Simulation summary

[PW91] cubic PbHfO3 (Pm-3m, no. 221) (remark: doubtful: it includes the strain energy of another functional's geometry): formation enthalpy = -2.51 eV per atom
[PET-OMat-S (machine-learned potential)] Cd5S3Te2 (R3m): formation enthalpy = -0.53 eV per atom
[DFT-PBE] nickel nitride Ni4N (R-3m, no. 166): formation enthalpy = 0.29 eV per atom
[PBE+D3(BJ)] zirconium molybdenum sulfide ZrMo3S8 (Pmm2, no. 25): formation enthalpy = -1.06 eV per atom
[DFT (r2SCAN)] EuSnNP (P3m1, no. 156) (remark: doubtful: it includes the strain energy of another functional's geometry): formation enthalpy = -0.08 eV per atom
[MACE-MPA-0 (machine-learned potential)] Hf2CGe (Imm2, no. 44): formation enthalpy = -0.17 eV per atom
[DFT-PBEsol] potassium lanthanum titanium oxide KLaTiO4 (I4mm, no. 107): formation enthalpy = -3.02 eV per atom
[MACE-MPA-0+D3(BJ) (machine-learned potential)] indium gallium aluminum oxide InGa2AlO6 (Cm, no. 8): formation enthalpy = -2.22 eV per atom
[PET-OMat-S (machine-learned potential)] Sn2CTe2 (I4/mmm) (remark: doubtful: it includes the strain energy of another functional's geometry): formation enthalpy = 0.61 eV per atom
[DFT (r2SCAN)] BaFe2P2I2 (Immm, no. 71) (remark: doubtful: it includes the strain energy of another functional's geometry): formation enthalpy = -0.42 eV per atom
[PET-MAD-S 1.6+D3(BJ) (machine-learned potential)] Lu2ScInN4 (R3m): formation enthalpy = -1.68 eV per atom
[DFT-PBE] barium calcium hafnium oxide BaCaHf2O6 (Amm2, no. 38) (remark: doubtful: it includes the strain energy of another functional's geometry): formation enthalpy = -3.25 eV per atom
[DFT (LDA)] tungsten vanadium selenide WVSe4 (P-6m2, no. 187) (remark: doubtful: it includes the strain energy of another functional's geometry): formation enthalpy = -0.66 eV per atom
[DFT-PBE] lanthanum yttrium oxide LaYO3 (P-3m1, no. 164): formation enthalpy = -3.47 eV per atom
[RPBE] AuCu3Sn4 intermetallic (P2/m, no. 10): formation enthalpy = -0.05 eV per atom
[PET-OMat-S (machine-learned potential)] WSTe (P-6m2, no. 187) (remark: doubtful: it includes the strain energy of another functional's geometry): formation enthalpy = -0.34 eV per atom